Formula  Space group  Case  Theory  min. optical phonon freq. at Γ (imag. as negative) [cm-1]
cubic TiBaO₃  Pm3̄m  +1% uniaxial strain along [110], other dimensions held  GGA-PBEsol  -223.1
orthorhombic Nb₂TaC₃  Immm  -1% biaxial strain in the (001) plane  LDA  143.6
monoclinic Zr₂WHfSi₄  Pm  -  PET-OMat-S (machine-learned potential)  111.2
Ca2MgPbGe2  P-4m2  -  MACE-MPA-0 (machine-learned potential)  39.75
calomel (HgCl)  -  on the lattice of HgBr  r²SCAN+D3(BJ)  38.51
L12 NiAu₃  -  -  EAM (force field)  82.92
tetragonal PtCo₃Fe₄  P4/mmm  -  MACE-MPA-0 (machine-learned potential)  74.87
monoclinic FeCo₃  C2/m  -  PET-OMat-S (machine-learned potential)  125.5
MoS2  -  sheet  LDA  288.7
Sn3In  Pm-3m  -  PET-MAD-S 1.6 (machine-learned potential)  -53.53
orthorhombic Pd₃Ag₂Au  Amm2  -  PET-OMat-S (machine-learned potential)  64.43
monoclinic GaCuMg₄O₆  P2/m  -  GGA-PBEsol  51.93